DFT-PBEsol run on ordered Mg0.25Cd0.5Zn0.25O (Pm), uniaxially strained by +3% along [001] finished: largest Mg–ligand distance in the first coordination shell = 1.998 Å, average transverse strain = -1.732 %
DFT-PBEsol run on ordered Mg0.5Hg0.5Te5 (C2/m), 1 GPa finished: largest Mg–ligand distance in the first coordination shell = 2.968 Å, ΔV/V = -3.327 %
DFT-r2SCAN run on MgCdZnO3 (Cm), +1.5% biaxial strain in the (001) plane finished: largest Mg–ligand distance in the first coordination shell = 2.032 Å, strain perpendicular to the (001) plane = -1.825 %
DFT-PBE run on thortveitite-type Mg2As2O7 (C2/m), +2% biaxial strain in the (001) plane finished: largest Mg–ligand distance in the first coordination shell = 2.272 Å, strain perpendicular to the (001) plane = -1.712 %
DFT-PBEsol run on forsterite (magnesium orthosilicate), uniaxially strained by -3% along [100] finished: largest Mg–ligand distance in the first coordination shell = 2.202 Å, average transverse strain = 0.671 %
DFT-PBE run on karrooite (magnesium dititanate) (Cmcm), +2% equibiaxial strain in (001) finished: largest Mg–ligand distance in the first coordination shell = 2.212 Å, strain perpendicular to the (001) plane = -1.447 %
DFT-PBE run on ordered Mg0.25Cd0.75S (Amm2), uniaxially strained by -1.5% along [001] finished: largest Mg–ligand distance in the first coordination shell = 2.488 Å, average transverse strain = 0.619 %
DFT-PBEsol run on high-temperature clinoenstatite (magnesium metasilicate) (C2/c), uniaxially strained by -2% along [010] finished: largest Mg–ligand distance in the first coordination shell = 2.256 Å, average transverse strain = 0.562 %
DFT-PBEsol run on Mg3Cu5 (C222), uniaxially strained by -2% along [001] finished: largest Mg–ligand distance in the first coordination shell = 2.825 Å, average transverse strain = 0.633 %
DFT-PBE run on MgRu6As2P2 (Amm2), +2% equibiaxial strain in (001) finished: largest Mg–ligand distance in the first coordination shell = 3.039 Å, strain perpendicular to the (001) plane = -1.844 %
DFT-PBE run on Mg2CuO3 (Immm), uniaxially strained by -0.8% along [010] finished: largest Mg–ligand distance in the first coordination shell = 2.123 Å, average transverse strain = 0.286 %
DFT (LDA) run on MgZnCu (Imma), +1.2% uniaxial strain along [100] finished: largest Mg–ligand distance in the first coordination shell = 3.048 Å